Computed values

Formula, System, Method, Remark, E_FS − E_IS [eV]
"V_O near the SiO2/4H-SiC interface, polar (0001) and (000-1) faces", "3.1 Å into the amorphous SiO2 from interface 1, the Si face, (0001), of 4H-SiC against SiO2, total charge 0, reaction: Si-Si + NH3 → Si-NH2 + H-Si", DFT-HSE06, one path at one site in one model; the bonds that change differ from those named; an end point may not be fully relaxed; the reactants have a lower arrangement; the products have a lower arrangement; not checked against measurements, -0.79
an As dangling bond (backed by three Ga) near the interface of HfO2 on GaAs(110), "1.2 Å into the GaAs from interface 2, the lower (110) face of GaAs against HfO2, total charge 0, reaction: As• + H2O → As-OH + H", LC-ωPBE, "one path at one site in one model; the released atom ends up bonded, not free; an end point may not be fully relaxed; the end is hardly a minimum; the path dips below its start; not checked against measurements", 2.36
"unsaturated bond on a Ge atom bonded to three other Ge atoms, close to the interface of HfO2 on Ge(001)", "0.6 Å into the Ge from interface 1, the upper (001) face of Ge against HfO2, total charge 0, reaction: Ge• + HCl → Ge-Cl + H", r²SCAN+rVV10, "one path at one site in one model; the released atom ends up bonded, not free; an end point may not be fully relaxed; the path dips below its start; not checked against measurements", 0.09
regular Si-O bond near the interface of nitrided SiO2 on Si0.75Ge0.25(110) strained to Si, "0.0 Å into the amorphous SiO2 from interface 1, total charge 0, reaction: among the atoms of Si-O + H2, a step that breaks H-H and forms Si-H and O-H", HISS, one path at one site in one model; not checked against measurements, 1.21
Si0.5Ge0.5(001)/SiO2 interface with Si0.5Ge0.5 pseudomorphically strained to Si, "Si dangling bond (backed by two Si and one Ge, a centre of the Pb family) near the interface, 0.9 Å into the Si0.5Ge0.5 from interface 1, total charge 0, reaction: Si• + HCl → Si-Cl + H", r²SCAN+rVV10, "one path at one site in one model; the released atom ends up bonded, not free; the products have a lower arrangement; not checked against measurements", -0.37
AsGaIn≡As• centre near the interface of Al2O3 on As-terminated In0.5Ga0.5As(001), "1.4 Å into the In0.5Ga0.5As from interface 2, the lower As-terminated (001) face of In0.5Ga0.5As against Al2O3, total charge 0, reaction: among the atoms of As-H + HF, a step that breaks As-H, As-H and Al-F and forms As-F and H-H", r²SCAN+rVV10, one path at one site in one model; the end is hardly a minimum; not checked against measurements, 2.13
V_N near the Si3N4/Al0.25Ga0.75N interface on the polar faces of Al0.25Ga0.75N, "0.8 Å into the Al0.25Ga0.75N from interface 2, the N face, (000-1), of Al0.25Ga0.75N against Si3N4, total charge +1, reaction: the N vacancy + H2 → 2 H on its cations", DFT-HSE06, "one path at one site in one model; the start was held apart, and is no minimum; the H2 is bound to the site; the path dips below its end; not checked against measurements", -1.29